Relaxed structures from a DFT study of these cases:
- an O vacancy with added H near the interface of amorphous HfO2 on amorphous SiO2
- an O vacancy near the interface of amorphous HfO2 on amorphous SiO2

They can include metastable forms and reference structures, such as a clean host or a free molecule. Learned potentials proposed many of the starting structures, and made any amorphous part.

A periodic cell (HHf40O149Si35, charge -3), relaxed in HSE06:
225
Lattice="11 0 0 0 11 0 0 0 24.3671" pbc="T T T"
O 7.006 3.717 0.055
Si 7.933 2.385 0.186
Hf 8.072 7.33 0.19
Hf 3.339 10.819 0.155
O 1.267 3.167 0.518
O 0.699 8.735 0.456
O 6.939 1.297 0.908
Hf 4.338 7.668 0.866
O 9.267 2.808 1.036
O 1.613 0.205 1.063
Hf 10.573 4.612 1.143
O 6.27 7.995 1.217
Hf 10.743 10.4 1.298
O 9.033 8.716 1.413
O 8.778 5.808 1.49
Hf 7.22 10.078 1.502
O 3.88 0.988 1.849
O 8.922 0.154 1.919
O 3.465 9.318 1.859
Hf 1.981 1.944 2.122
O 0.708 5.802 2.244
O 3.514 6.75 2.43
O 4.349 3.551 2.544
O 0.075 1.233 2.613
Hf 5.625 2.022 2.687
O 0.245 9.148 2.917
O 5.81 10.811 2.886
O 7.399 3.013 2.999
Hf 9.233 1.87 3.11
O 9.866 4.086 3.199
Hf 1.699 7.648 3.208
Hf 7.972 4.965 3.346
O 7.572 9.181 3.332
O 1.417 3.303 3.448
Hf 9.392 8.341 3.443
Hf 3.744 10.479 3.502
Hf 4.146 5.182 3.709
O 6.103 5.623 3.689
O 2.41 0.905 3.932
Hf 0.477 4.974 4.295
O 8.47 6.728 4.34
O 8.241 0.6 4.371
O 0.014 7.128 4.356
O 2.81 8.764 4.429
O 2.274 5.987 4.507
O 5.274 1.671 4.59
Hf 6.702 10.149 4.884
O 10.113 2.279 5.115
Hf 1.237 1.978 5.222
O 4.716 10.176 5.197
O 3.967 3.927 5.303
O 9.42 9.126 5.326
O 7.783 4.489 5.428
O 6.224 8.207 5.482
O 4.561 6.326 5.598
O 0.392 0.165 5.825
O 1.396 3.954 5.79
Hf 6.634 6.271 5.796
O 10.27 5.317 5.952
Hf 9.297 0.297 6.12
Hf 9.95 7.298 6.206
Hf 4.18 8.401 6.161
Hf 4.498 2.255 6.388
Hf 9.277 3.598 6.625
Hf 2.843 5.168 6.618
O 2.538 1.702 6.705
O 7.413 10.639 6.683
O 8.457 1.85 7.115
O 8.178 6.87 7.077
O 0.547 8.038 7.146
O 2.876 9.769 7.311
O 3.195 7.059 7.42
Hf 0.886 10.065 7.405
O 5.066 0.586 7.463
O 6.004 2.968 7.516
O 0.033 3.142 7.793
O 5.16 8.761 7.898
O 9.896 10.442 7.873
O 3.542 3.775 7.95
O 1.323 5.523 8.008
O 5.968 5.84 8.035
Hf 6.887 1.104 8.263
O 8.842 4.329 8.442
Hf 1.844 2.339 8.816
Hf 1.772 7.384 8.832
O 1.112 0.402 8.861
Hf 4.143 10.418 8.889
Hf 7.886 6.117 8.989
Hf 5.251 4.036 9.227
Hf 10.872 4.638 9.205
O 9.876 6.569 9.252
O 3.605 1.384 9.399
Hf 4.964 7.433 9.394
O 6.224 10.506 9.538
O 3.273 8.546 9.636
O 0.555 8.929 9.563
O 8.603 1.261 9.695
H 0.232 2.191 9.82
O 6.986 7.677 9.839
Hf 10.274 0.07 9.907
O 6.239 2.323 9.887
O 3.857 5.846 9.883
O 6.97 4.749 10.224
O 1.138 6.266 10.477
Hf 8.069 3.014 10.681
O 9.177 9.408 10.664
O 9.93 3.802 10.9
Hf 10.47 7.752 10.857
O 4.182 3.713 11.02
Hf 7.166 9.455 10.952
O 3.939 10.654 11.167
O 5.151 8.435 11.339
Hf 3.798 1.744 11.4
Hf 2.628 5.042 11.406
O 10.697 0.784 11.641
Hf 0.572 2.581 11.627
O 8.965 6.723 11.806
Si 4.187 9.447 12.204
O 7.211 10.969 12.17
O 7.665 2.53 12.495
O 0.429 7.785 12.555
O 2.252 1.516 12.65
O 5.22 1.625 12.835
O 1.182 4.232 12.824
Si 6.773 1.276 13.011
O 3.449 6.019 13.008
O 7.326 8.268 12.984
O 2.822 9.078 13.007
Si 8.425 7.056 13.264
O 5.19 9.788 13.467
O 0.303 2.357 13.991
O 7.709 5.836 14.045
Si 1.548 1.34 14.089
Si 0.132 7.321 14.063
Si 6.194 8.713 14.107
Si 0.238 4.139 14.324
Si 4.304 6.124 14.349
O 9.541 7.663 14.269
O 1.175 10.789 14.293
O 9.56 4.04 14.362
O 5.394 7.351 14.387
Si 2.051 9.434 14.399
O 0.379 5.811 14.46
O 7.207 0.98 14.566
O 4.992 4.666 14.601
O 1.083 8.282 14.956
Si 8.361 4.789 15.11
O 2.652 1.806 15.154
O 7.065 9.42 15.281
O 3.165 9.673 15.555
O 7.155 3.872 15.741
Si 7.583 10.928 15.694
O 3.537 6.425 15.774
O 0.672 3.897 15.929
Si 5.545 3.93 15.933
O 9.147 0.039 16.161
O 4.9 2.47 16.226
O 8.953 5.615 16.382
Si 3.4 1.976 16.553
O 0.324 1.416 16.91
O 6.793 0.276 17.062
Si 3.352 10.016 17.102
Si 0.902 2.947 17.182
O 4.981 4.768 17.221
Si 4.285 6.234 17.196
O 3.312 0.594 17.369
Si 9.969 0.666 17.411
O 5.568 7.19 17.419
O 2.502 2.965 17.466
O 4.823 9.615 17.56
Si 8.992 5.732 17.971
O 2.363 9.154 18.041
Si 6.137 10.298 18.137
O 9.13 1.79 18.241
O 3.232 6.608 18.365
O 10.34 6.462 18.474
O 7.056 9.032 18.538
O 10.281 10.522 18.519
O 0.186 3.392 18.577
O 7.822 6.606 18.575
O 8.754 4.303 18.667
Si 6.54 7.505 18.658
Si 9.678 3.07 19.073
Si 2.633 7.941 19.081
O 5.877 0.156 19.468
O 1.26 7.569 19.767
Si 10.717 7.187 19.865
Si 9.842 10.166 20.042
O 5.868 7.173 20.089
O 9.897 8.558 20.166
O 3.638 8.455 20.257
O 8.351 10.69 20.378
Si 6.942 0.424 20.642
O 9.571 2.846 20.68
O 7.125 2.011 20.764
O 10.484 6.152 21.09
Si 4.69 7.566 21.116
O 10.829 10.916 21.086
Si 8.245 2.808 21.614
O 3.888 6.266 21.637
O 7.699 4.284 21.944
O 6.281 10.876 21.995
O 5.381 8.428 22.315
O 0.947 1.866 22.526
Si 0.381 0.327 22.555
O 1.044 7.483 22.594
O 2.566 4.113 22.749
O 5.155 4.261 22.673
Si 10.676 6.558 22.657
O 1.661 10.262 22.815
Si 3.822 5.167 22.851
O 8.432 2.03 23.029
Si 6.15 9.669 23.03
Si 6.65 4.647 23.138
O 9.425 7.41 23.148
Si 1.996 2.744 23.436
O 6.798 6.171 23.541
Si 1.548 8.711 23.492
O 10.793 5.303 23.674
O 10.388 0.042 23.762
O 3.182 1.694 23.769
O 3.14 8.691 23.831
O 7.53 9.31 23.77
O 3.879 6.005 24.213
O 5.295 10.201 24.313

A periodic cell (Hf40O150Si35), relaxed in r2SCAN:
225
Lattice="11 0 0 0 11 0 0 0 24.3671" pbc="T T T"
Si 7.924 2.327 0.141
O 6.96 3.646 0.082
Hf 7.89 7.374 0.092
Hf 3.196 10.707 0.248
O 0.628 8.623 0.529
O 1.037 3.293 0.622
O 6.944 1.213 0.89
Hf 4.225 7.525 0.939
O 9.234 2.762 1.024
Hf 10.429 4.667 1.126
O 6.131 8.087 1.206
O 1.495 0.145 1.398
O 8.568 5.832 1.367
O 8.909 8.649 1.447
Hf 10.701 10.239 1.373
Hf 7.244 10.089 1.504
O 3.462 9.259 1.843
O 3.839 0.829 1.887
O 8.976 0.151 1.983
Hf 2.084 2.061 2.093
O 3.998 3.245 2.447
O 0.473 5.852 2.36
O 3.211 6.664 2.482
Hf 5.556 1.899 2.592
O 5.729 10.751 2.84
O 7.272 2.938 2.933
O 0.135 1.495 3.015
Hf 7.613 4.958 3.024
O 5.691 5.387 3.016
O 0.069 8.975 3.047
Hf 9.202 1.925 3.104
O 9.637 4.184 3.102
Hf 1.459 7.467 3.348
O 7.564 9.278 3.404
O 1.505 3.496 3.511
Hf 9.195 8.165 3.503
Hf 3.578 10.41 3.496
Hf 3.841 4.972 3.551
O 2.519 1.027 3.995
O 8.017 6.627 4.168
O 8.252 0.642 4.429
Hf 0.142 4.815 4.434
O 2.675 8.714 4.458
O 5.449 1.531 4.578
O 10.756 6.953 4.576
O 2.042 5.861 4.677
Hf 6.502 10.28 4.791
Hf 1.071 1.988 5.047
O 10.016 2.76 5.062
O 3.794 3.712 5.201
O 7.306 4.495 5.256
O 6.013 8.264 5.285
O 4.499 10.25 5.288
O 4.511 6.191 5.447
O 9.247 8.9 5.451
O 0.167 0.223 5.626
Hf 6.59 6.369 5.778
O 1.181 3.756 6.057
O 9.927 5.202 6.12
Hf 4.088 8.323 6.08
Hf 9.167 10.947 6.125
Hf 4.434 2.06 6.236
Hf 8.672 3.594 6.402
Hf 2.78 5.033 6.501
Hf 9.978 7.261 6.511
O 7.197 10.577 6.649
O 2.379 1.346 6.737
O 8.571 1.693 7.044
O 8.036 6.908 7.148
O 0.596 8.329 7.062
Hf 1.051 10.452 7.247
O 6.085 2.837 7.255
O 3.347 6.799 7.512
O 2.796 9.458 7.545
O 1.141 5.743 7.663
O 4.776 0.728 7.823
O 3.571 3.553 7.78
O 5.163 8.589 7.785
O 10.005 10.23 7.817
O 5.986 5.656 7.949
Hf 6.903 1.016 8.166
O 9.017 4.14 8.397
Hf 1.742 7.595 8.596
O 0.764 0.765 8.71
Hf 2.503 1.926 8.895
Hf 0.014 4.762 9.044
O 9.916 6.691 8.965
Hf 5.316 3.834 9.059
Hf 4.842 7.018 9.093
Hf 4.315 10.066 9.099
Hf 7.877 6.185 9.152
O 6.424 10.419 9.346
O 8.678 1.124 9.526
O 6.464 2.286 9.716
O 3.031 0.304 9.849
O 1.213 3.266 9.795
O 3.335 8.181 9.754
O 0.565 8.948 9.77
Hf 10.23 10.833 9.829
O 6.649 7.587 9.899
O 7.008 4.637 10.117
O 4.055 5.479 10.135
O 4.009 2.711 10.168
O 1.092 6.199 10.163
Hf 8.284 2.99 10.334
O 10.012 4.075 10.743
O 9.134 9.23 10.67
Hf 10.557 7.619 10.855
Hf 7.095 9.509 10.946
O 8.707 6.525 11.221
O 4.961 9.531 11.209
O 10.82 0.943 11.309
Hf 0.208 2.785 11.81
Hf 2.644 5.702 11.856
O 7.319 0.064 12.092
Hf 4.211 2.404 12.125
O 8.623 2.381 12.206
O 2.091 2.001 12.378
O 1.002 7.218 12.351
O 3.53 4.178 12.521
Si 4.262 9.993 12.611
Si 8.347 6.916 12.746
O 4.109 0.548 12.754
O 6.123 2.393 12.757
O 7.216 8.126 12.755
Si 7.439 1.467 12.913
O 0.908 4.55 12.873
O 2.818 9.316 12.931
O 3.696 6.707 13.225
O 9.747 7.667 13.156
O 7.865 5.817 13.783
Si 0.252 7.309 13.796
O 5.325 9.612 13.781
Si 1.653 1.608 13.909
O 0.281 2.505 13.963
O 1.251 0.08 14.133
Si 6.486 8.634 14.202
Si 1.967 9.648 14.271
O 7.806 1.035 14.439
Si 0.203 4.333 14.445
O 9.565 4.109 14.538
Si 4.491 6.381 14.581
O 0.782 8.6 14.566
O 4.958 4.827 14.679
O 0.241 6.024 14.705
O 5.841 7.301 14.812
O 2.817 2.064 14.926
O 7.646 9.395 15.029
Si 8.344 4.965 15.107
O 2.975 9.616 15.513
Si 8.057 10.907 15.558
O 7.16 4.045 15.723
O 3.61 6.64 15.931
O 0.765 4.001 15.963
Si 5.559 4.052 15.97
O 9.58 10.979 16.113
O 5.01 2.539 16.159
O 8.775 5.996 16.288
Si 3.488 2.05 16.415
O 7.178 0.191 16.875
O 0.563 1.492 16.915
Si 3.485 10.033 16.965
O 3.352 0.626 17.137
O 5.062 9.767 17.061
Si 1.042 3.04 17.218
O 5 4.842 17.288
Si 10.237 0.696 17.413
O 2.655 3.047 17.382
Si 4.231 6.273 17.388
O 5.398 7.301 17.778
Si 8.951 5.874 17.893
Si 6.308 10.321 17.9
O 9.294 1.815 18.134
O 2.699 9.181 18.082
O 8.88 4.335 18.349
O 10.295 6.619 18.388
O 3.083 6.523 18.501
O 7.075 9.043 18.548
O 0.304 3.444 18.615
O 10.526 10.6 18.579
O 7.747 6.541 18.687
Si 6.543 7.546 18.864
Si 9.738 3.137 18.968
O 5.951 0.27 19.157
Si 2.652 7.965 19.151
O 1.177 7.813 19.719
Si 10.662 7.305 19.807
Si 9.876 10.237 20.027
O 9.777 8.63 20.136
O 8.409 10.877 20.192
Si 6.92 0.437 20.441
O 5.976 7.261 20.35
O 3.633 8.386 20.381
O 9.454 2.949 20.565
O 7.007 2.011 20.765
O 10.421 6.221 21.002
O 10.799 10.875 21.202
Si 4.678 7.526 21.275
Si 8.165 2.817 21.55
O 3.877 6.196 21.739
O 6.257 10.644 21.669
O 7.595 4.273 21.959
O 5.271 8.367 22.539
O 0.818 1.854 22.648
Si 10.528 6.598 22.588
O 0.9 7.529 22.561
Si 0.297 0.3 22.67
O 2.439 4.068 22.801
O 5.05 4.124 22.756
Si 3.74 5.07 22.917
O 8.417 2.022 22.971
Si 6.024 9.748 22.965
O 1.615 10.264 22.997
O 9.254 7.448 23.06
Si 6.546 4.573 23.167
Si 1.471 8.64 23.546
Si 1.784 2.795 23.572
O 10.651 5.367 23.645
O 6.629 6.106 23.588
O 7.384 9.434 23.809
O 3.049 8.555 23.904
O 10.32 10.968 23.883
O 5.084 10.512 24.035
O 2.869 1.78 24.221
O 3.772 5.852 24.32
